Computed values

## cubic Ni₇Ge (space group No. 225), (111) facet
DFT (r2SCAN) results
surface energy per unit area: 1.9 J m-2

## LaCu4Ag (space group Cmmm), (001) surface
DFT (r2SCAN) results
surface energy per unit area: 1.2 J m-2

## orthorhombic Zn₂CdTe₃ (space group No. 44), (010) facet
DFT (r2SCAN) results
surface energy per unit area: 0.3 J m-2

## hexagonal In₄Pt₄Y (space group No. 194), (10-12) facet
DFT (r2SCAN) results
surface energy per unit area: 1.2 J m-2

## fluorite-type Sn₂Pt, (110) facet
DFT (r2SCAN) results
surface energy per unit area: 0.7 J m-2

## orthorhombic NbCaO₃ (space group No. 62), (110) facet
DFT (r2SCAN) results
surface energy per unit area: 1.4 J m-2

## tetragonal Cu₂AgSbSe₄ (space group No. 82), (103) facet
r²SCAN+rVV10 results
surface energy per unit area: 0.5 J m-2

## trigonal Ga₄Na₂O₇ (space group No. 162), (0001) facet
r²SCAN+rVV10 results
surface energy per unit area: 1.2 J m-2

## HoMgCd (space group P-62m), (11-22) surface
DFT (r2SCAN) results
surface energy per unit area: 1.2 J m-2

## AgInS2 (space group Pna21), (110) surface
r²SCAN+rVV10 results
surface energy per unit area: 0.6 J m-2

## orthorhombic Zr₂Te (space group No. 62), (101) facet
DFT (r2SCAN) results
surface energy per unit area: 1.2 J m-2

## tetragonal Fe₂RbP₂ (space group No. 139), (001) facet, spin-paired calculation
DFT (r2SCAN) results
surface energy per unit area: 0.4 J m-2

## ErFeRu (space group Imma), (001) surface
r²SCAN+rVV10 results
surface energy per unit area: 2.2 J m-2

## triclinic HfIn₃₁Te₁₆S₃₂ (space group No. 1), (11-1) facet
r²SCAN+rVV10 results
surface energy per unit area: 0.5 J m-2

## orthorhombic HfSc₃Si₈ (space group No. 25), (111) facet
DFT (LDA) results
surface energy per unit area: 1.7 J m-2

## monoclinic PtC₈S₄F₁₂ (space group No. 14), (001) facet
r²SCAN+D4 results
surface energy per unit area: 0.1 J m-2

## Ni15CuSi24 (space group P3m1), (10-13) surface, no spin
DFT (r2SCAN) results
surface energy per unit area: 1.7 J m-2

## orthorhombic Sn₂Ca₅As₆ (space group No. 55), (110) facet
r²SCAN+rVV10 results
surface energy per unit area: 0.8 J m-2

## U2Pt3Al (space group C2/m), (10-1) surface
DFT (r2SCAN) results
surface energy per unit area: 1.1 J m-2

## orthorhombic GaInZnO₄ (space group No. 63), (110) facet
DFT (r2SCAN) results
surface energy per unit area: 0.9 J m-2

## tetragonal VTa₄Si₃ (space group No. 140), (321) facet
DFT (r2SCAN) results
surface energy per unit area: 2.6 J m-2

## monoclinic ZnSr₂TeO₆ (space group No. 12), (110) facet
DFT (r2SCAN) results
remark: may be polar
surface energy per unit area: 1.7 J m-2

## orthorhombic ZnAg₂Y₂ (space group No. 71), (011) facet
r²SCAN+rVV10 results
surface energy per unit area: 1.2 J m-2

## trigonal Ti₉C₂N₄ (space group No. 165), (10-13) facet
DFT (r2SCAN) results
surface energy per unit area: 2.5 J m-2